DFT results

When the gas-phase reaction between VOCl3 and BH3 yielding the addition product VH(BH2O)Cl3 is calculated with PBE0-D3(BJ) on a saddle from the learned potential OrbMol-v2 (remark: not checked against measurements; DFT didn't confirm this saddle), the saddle-point electronic energy relative to the reactant asymptote on the singlet PES (step 1 of 2) is -28.8 kJ mol⁻¹.
We ran ωB97M-V on a saddle from the learned potential OrbMol-v2 on the gas-phase silylation Rh(cod)Cp + SiH4 → Rh(SiH3)(cod) + CpH (cod: 1,5-cyclooctadiene) (remark: not checked against measurements; DFT didn't confirm this saddle) and found that its saddle-point electronic energy relative to the reactant asymptote on the singlet PES (step 1 of 2) is 82.9 kJ mol⁻¹.
We ran ωB97M-V on a saddle from the learned potential OrbMol-v2 on the gas-phase oxidative addition Rh(EtCp) + H2 → RhH2(EtCp) (remark: not checked against measurements; DFT didn't confirm this saddle) and found that its transition-state electronic energy relative to the separated reactants (triplet path, step 1 of 2) is -3.4 kJ/mol.
We ran PBE0-D3(BJ) on a saddle from the learned potential OrbMol-v2 on gas-phase abstraction from GeCl2 by CH3 to form GeCl and CH3Cl (remark: not checked against measurements; DFT didn't confirm this saddle) and found that its E_elec(TS) − E_elec(separated reactants) on the doublet surface is 63.9 kJ mol⁻¹.
When the gas-phase protolysis Ru(C2H5)Cp(CO)2 + HCl → RuCpCl(CO)2 + C2H6 is calculated with r²SCAN-D4 on a saddle from the learned potential OrbMol-v2 (remark: not checked against measurements; DFT didn't confirm this saddle), the saddle-point electronic energy relative to the reactant asymptote on the singlet PES (step 2 of 2) is 60.8 kJ mol⁻¹.
We ran ωB97M-V on a saddle from the learned potential OrbMol-v2 on gas-phase ligand exchange between Co(acac)2 and AlH3 to give CoH(acac) and AlH2(acac) (acac: acetylacetonate) (remark: not checked against measurements; DFT didn't confirm this saddle) and found that its transition-state electronic energy relative to the separated reactants (quartet path, step 1 of 2) is -96.7 kJ/mol.
When the gas-phase oxygen transfer MoO2I2 + CO → MoOI2 + CO2 is calculated with r²SCAN-D4 on a saddle from the learned potential OrbMol-v2 (remark: not checked against measurements; DFT didn't confirm this saddle), the transition-state electronic energy relative to the separated reactants (triplet path) is 224.6 kJ/mol.
When the gas-phase addition reaction Ru[C(CH2)3](CO)2 + N2H4 → Ru(NH2)2[C(CH2)3](CO)2 (tmm: trimethylenemethane) is calculated with PBE0-D3(BJ) on a saddle from the learned potential OrbMol-v2 (remark: not checked against measurements; DFT didn't confirm this saddle), the transition-state electronic energy relative to the separated reactants (triplet path) is 198.9 kJ/mol.
We ran PW6B95-D3(BJ) on a saddle from the learned potential OrbMol-v2 on TiCl4 + HCOOH → Ti(HCOO)Cl3 + HCl (gas-phase protonolysis) (remark: not checked against measurements; DFT didn't confirm this saddle) and found that its E_el(TS) − ΣE_el(isolated reactants) for the singlet path is 19.3 kJ mol⁻¹.
We ran PW6B95-D3(BJ) on a saddle from the learned potential OrbMol-v2 on the gas-phase oxidative addition CoCp(CO) + CH4 → CoH(CH3)Cp(CO) (remark: not checked against measurements; DFT didn't confirm this saddle) and found that its transition-state electronic energy relative to the separated reactants (triplet path) is 179.3 kJ/mol.
When the gas-phase ligand exchange InCp + AlCl3 → InCl + AlCpCl2 is calculated with r²SCAN-D4 on a saddle from the learned potential OrbMol-v2 (remark: not checked against measurements; DFT didn't confirm this saddle), the saddle-point electronic energy relative to the reactant asymptote on the singlet PES (step 1 of 2) is -78.4 kJ mol⁻¹.
When gas-phase abstraction from Al(CH3)2Cl by SiH3 to form Al(CH3)2 and SiH3Cl is calculated with r²SCAN-D4 on a saddle from the learned potential OrbMol-v2 (remark: not checked against measurements; DFT didn't confirm this saddle), the E_elec(TS) − E_elec(separated reactants) on the doublet surface is 30.4 kJ mol⁻¹.
When the gas-phase ligand exchange IrF6 + SiH2Cl2 → IrClF5 + SiH2ClF is calculated with r²SCAN-D4 on a saddle from the learned potential OrbMol-v2 (remark: not checked against measurements; DFT didn't confirm this saddle; strong spin-orbit coupling is left out), the transition-state electronic energy relative to the separated reactants (quartet path, step 1 of 2) is 105.7 kJ/mol.
We ran PW6B95-D3(BJ) on a saddle from the learned potential OrbMol-v2 on gas-phase abstraction from SiH3CH3 by OH to form SiH2CH3 and H2O (remark: not checked against measurements; DFT didn't confirm this saddle) and found that its E_elec(TS) − E_elec(separated reactants) on the doublet surface is -12.7 kJ mol⁻¹.
We ran PW6B95-D3(BJ) on a saddle from the learned potential OrbMol-v2 on the gas-phase reaction of MoBr4 with NH3 giving the oxidative-addition product MoH(NH2)Br4 (remark: not checked against measurements; DFT didn't confirm this saddle) and found that its transition-state electronic energy relative to the separated reactants (triplet path) is 206.7 kJ/mol.
When the gas-phase reaction between MoO2Cl2 and CH4 yielding the addition product Mo(CH3O)(OH)Cl2 is calculated with r²SCAN-D4 on a saddle from the learned potential OrbMol-v2 (remark: not checked against measurements; DFT didn't confirm this saddle), the E_el(TS) − ΣE_el(isolated reactants) for the singlet path is 308.2 kJ mol⁻¹.
When the gas-phase reaction of RhCl(PF3) with N2H4 giving the oxidative-addition product Rh(NH2)2Cl(PF3) is calculated with PW6B95-D3(BJ) on a saddle from the learned potential OrbMol-v2 (remark: not checked against measurements; DFT didn't confirm this saddle), the saddle-point electronic energy relative to the reactant asymptote on the singlet PES (step 2 of 2) is -18.4 kJ mol⁻¹.
We ran ωB97M-V on a saddle from the learned potential OrbMol-v2 on the gas-phase reaction Si(OCH3)3(CH2CH2CH3) + SiH(NH2)3 → SiH(OCH3)2(CH2CH2CH3) + Si(NH2)3(OCH3) (second reactant: a molecular model of a hydride on nitride; surface modeled: silicon nitride) (remark: not checked against measurements; DFT didn't confirm this saddle) and found that its E_el(TS) − ΣE_el(isolated reactants) for the singlet path is 67.2 kJ mol⁻¹.
We ran PW6B95-D3(BJ) on a saddle from the learned potential OrbMol-v2 on the gas-phase reaction MoOF4 + Si(NH2)3 → MoF4 + Si(O)(NH2)3 (second reactant: a molecular model of a K centre, which is a threefold Si with an unpaired electron; surface modeled: silicon nitride) (remark: not checked against measurements; DFT didn't confirm this saddle) and found that its transition-state electronic energy relative to the separated reactants (doublet path, step 2 of 2) is 81.8 kJ/mol.
When the gas-phase protolysis Ru(CH3)Cp(CO)2 + HCl → RuCpCl(CO)2 + CH4 is calculated with r²SCAN-D4 on a saddle from the learned potential OrbMol-v2 (remark: not checked against measurements; DFT didn't confirm this saddle), the saddle-point electronic energy relative to the reactant asymptote on the singlet PES (step 2 of 2) is 65.4 kJ mol⁻¹.
When the gas-phase abstraction MoOF4 + H → MoOF3 + HF is calculated with ωB97M-V on a saddle from the learned potential OrbMol-v2 (remark: not checked against measurements; DFT didn't confirm this saddle), the E_elec(TS) − E_elec(separated reactants) on the doublet surface is 78.9 kJ mol⁻¹.
When the gas-phase reaction between RuOF4 and BH3 yielding the addition product RuH(BH2O)F4 is calculated with PBE0-D3(BJ) on a saddle from the learned potential OrbMol-v2 (remark: not checked against measurements; DFT didn't confirm this saddle), the saddle-point electronic energy relative to the reactant asymptote on the singlet PES (step 1 of 2) is 0.3 kJ mol⁻¹ and the saddle-point electronic energy relative to the reactant asymptote on the singlet PES (step 2 of 2) is -30.4 kJ mol⁻¹.
We ran r²SCAN-D4 on a saddle from the learned potential OrbMol-v2 on TiBr4 + HCOOH → Ti(HCOO)Br3 + HBr (gas-phase protonolysis) (remark: not checked against measurements; DFT didn't confirm this saddle) and found that its E_el(TS) − ΣE_el(isolated reactants) for the singlet path is 17.3 kJ mol⁻¹.
When the gas-phase reaction of Ru(C6H6) with SiH4 giving the oxidative-addition product RuH(C6H6)(SiH3) is calculated with PW6B95-D3(BJ) on a saddle from the learned potential OrbMol-v2 (remark: not checked against measurements; DFT didn't confirm this saddle), the E_el(TS) − ΣE_el(isolated reactants) for the singlet path is 25.6 kJ mol⁻¹.
When the gas-phase reaction between HfF4 and SiCl2 yielding the insertion product Hf(SiCl2F)F3 is calculated with PW6B95-D3(BJ) on a saddle from the learned potential OrbMol-v2 (remark: not checked against measurements; DFT didn't confirm this saddle), the saddle-point electronic energy relative to the reactant asymptote on the singlet PES (step 2 of 2) is -45.4 kJ mol⁻¹.
When the gas-phase reaction NH3 + Si(OH)3(Si(OH)3) → SiH(OH)3 + Si(OH)3(NH2) (second reactant: a molecular model of an oxygen vacancy, which is an Si-Si bond; surface modeled: silica) is calculated with PW6B95-D3(BJ) on a saddle from the learned potential OrbMol-v2 (remark: not checked against measurements; DFT didn't confirm this saddle), the saddle-point electronic energy relative to the reactant asymptote on the singlet PES (step 2 of 2) is 56.8 kJ mol⁻¹.
When the gas-phase reaction HfI4 + SiH3OSiOSiH3 → Hf(SiI(OSiH3)2)I3 (second reactant: a molecular model of a twofold Si, which is a silylene; surface modeled: silica) is calculated with PW6B95-D3(BJ) on a saddle from the learned potential OrbMol-v2 (remark: not checked against measurements; DFT didn't confirm this saddle), the E_el(TS) − ΣE_el(isolated reactants) for the singlet path is -87.8 kJ mol⁻¹.
We ran r²SCAN-D4 on a saddle from the learned potential OrbMol-v2 on the gas-phase ligand exchange Rh(hfac)(CO)2 + Al(CH3)3 → Rh(CH3)(CO)2 + Al(hfac)(CH3)2 (hfac: hexafluoroacetylacetonate) (remark: not checked against measurements; DFT didn't confirm this saddle) and found that its saddle-point electronic energy relative to the reactant asymptote on the singlet PES (step 2 of 2) is -78.9 kJ mol⁻¹.
When the gas-phase ligand-exchange reaction IrF6 + BH3 → IrHF5 + BH2F is calculated with PBE0-D3(BJ) on a saddle from the learned potential OrbMol-v2 (remark: not checked against measurements; DFT didn't confirm this saddle; strong spin-orbit coupling is left out), the transition-state electronic energy relative to the separated reactants (quartet path, step 1 of 2) is -10.3 kJ/mol.